{"formula": "Ba3SrTa4Ir4", "sg": "I4mm", "xc": "DFT-PBEsol", "calculated E_gap [eV]": 0.00}